First-principles data

Compound	Symmetry	Case	Theory	Remark	Result
LaIn2BiSe4	P2/m	As_{Se} center (next to 2 Bi, 3 In and 1 La), 1-in-16 replacement	optB88-vdW	doubtful: it includes the strain energy of another functional's geometry	substitution energy 1.38 eV
β-Ti3Au	-	Zr_{Au} center, 25% Zr doping	r2SCAN	-	electronic DOS in a window of about ±0.4 eV centered on the Fermi energy 1.204 states/eV per atom
WSi3C4	Cm	-	r2SCAN	-	minimum distance between any two atoms 1.871 Å
PtAg3	Pm-3m	Ca substituting for Ag, 1 in 24	HSE06	doubtful: it includes the strain energy of another functional's geometry	substitution energy -1.55 eV
Au5Ag6In3	P3m1	Sn_{In} center (site 3 of 3), 11.1% Sn doping	HSE06	-	electronic DOS in a window of about ±0.4 eV centered on the Fermi energy 0.249 states/eV per atom
Ti5C3P2	R-3m	-	r²SCAN+D3(BJ)-ATM	-	electronic DOS in a window of about ±0.4 eV centered on the Fermi energy 0.396 states/eV per atom
VZnGa2	I-4m2	(100) slab, thickness t = 9.1 Å	MVS	doubtful	work function 4.52 eV
TiTa2Te4	C2/m	(110) slab, thickness t = 10.4 Å	optPBE-vdW	-	magnetic moment 0.11 μB/atom
Ga6Al2P5As3	Pm	neutral Ga vacancy (site 3 of 6), 32-atom cell, from the pure elements	PET-OMat-S+D3(BJ) (machine-learned potential)	-	E_f 3.32 eV
Sb2OS2	C2/m	-	DD-r²SCANH	-	theoretical energy gap 2.08 eV
Mg2Cd3STe4	Cm	(010) slab, thickness t = 9.0 Å	WC	-	conduction band minimum below the vacuum level 3.80 eV
CaO3	Aea2	-	MACE-MPA-0 (machine-learned potential)	without LO-TO splitting	highest phonon wavenumber at q = 0 (without LO–TO splitting) 869 cm⁻¹
MoNi4	I4/m	(100) slab, thickness t = 5.7 Å	r2SCAN	-	mean nearest-neighbour distance 2.397 Å; slab thickness between the outermost nuclei 4.689 Å; minimum distance between any two atoms 2.360 Å
YRh6Si4	P-6m2	Fe_{Rh} center (4-fold site), 1-in-18 replacement	r2SCAN	-	electronic DOS in a window of about ±0.4 eV centered on the Fermi energy 0.390 states/eV per atom
YbRu2Si2	-	(100) film, about 8 Å thick	TM	-	work function 4.36 eV
FeTa2O6	C2/m	(010) slab, thickness t = 5.6 Å	r2SCAN	-	surface energy σ 1.13 J/m2